Computed values

With r2SCAN meta-GGA, we obtain for Ba4In6O13 (Iba2) an O 2p orbital occupancy per atom of 5.1 and an O 2p-band center vs. VBM (occupied states) of -2.37 eV.